Simulation summary

With r²SCAN, we obtain for Ge1 Ni1 Ru1 Si1 Sr1 [Imm2] (SL with (m, n) = (1, 1)) a density of 6.401 g/cm³, a mean distance to the nearest neighbour of 2.521 Å, a lattice constant a of 4.038 Å, a lattice constant b of 4.060 Å, a lattice constant c of 11.02 Å and a mean distance from Ge to its 4 nearest neighbours of 2.415 Å.
Calculations on Ag4 As1 Bi2 P1 Sr4 [P3m1] (SL with (m, n) = (1, 1)) with GGA-PBEsol yield a density of 6.882 g/cm³, a mean distance to the nearest neighbour of 2.901 Å, a lattice constant a of 4.660 Å, a lattice constant c of 16.76 Å, a mean distance from P to its 3 nearest neighbours of 2.692 Å and a mean distance from As to its 3 nearest neighbours of 2.693 Å.
With r²SCAN, we obtain for BaSrNi2Zn2Si2Ge2 [C222] (1 + 1 superlattice) a density of 5.856 g/cm³, a mean distance to the nearest neighbour of 2.587 Å, a lattice constant a of 5.781 Å, a lattice constant b of 10.66 Å, a lattice constant c of 6.206 Å and a mean distance from Ge to its 5 nearest neighbours of 2.667 Å.
With r²SCAN, we obtain for Ge1 Ni2 Si1 Ti2 [Pmc21] (SL with (m, n) = (4, 4)) a density of 6.515 g/cm³, a mean distance to the nearest neighbour of 2.408 Å, a lattice constant a of 3.681 Å, a lattice constant b of 14.07 Å, a lattice constant c of 6.178 Å and a mean distance from Si to its 9 nearest neighbours of 2.478 Å.